| Formula | Symmetry | Functional | Result |
|---|---|---|---|
| MnRh2Ir | I4/mmm, no. 139 | r2SCAN | color coordinate L* 86; a* value 1; b* 0.00; C* value in CIELAB color space 1 |
| PtRu2(NH3)10Cl10 | C2/m | r2SCAN+rVV10 | elastic constant C46 3.2 GPa |
| C3H4AgN3 | Pna21, no. 33 | r2SCAN+rVV10 | shortest C–H bond length 1.08 angstrom; shortest C–N bond length 1.32 angstrom; shortest Ag–N bond length 2.21 angstrom |
| Yb4Os6O19 | I23, no. 197 | r2SCAN | number of 2p electrons per oxygen atom in filled states 4.9; occupied O 2p band centre relative to EF -4.71 eV |